At the DFT-HSE06 level, Ni5Co3Cu3 (No. 8) (remark: doubtful: it includes the strain energy of another functional's geometry) shows a Ni5Cu6–Ni5Co6 mixing energy (C2/m endmembers as reference) of -7.224 meV per atom.
At the DFT-r2SCAN level, Ni5Co5Cu (Cm) (remark: doubtful: it includes the strain energy of another functional's geometry) shows a Ni5Cu6–Ni5Co6 mixing energy (C2/m endmembers as reference) of 15.14 meV per atom.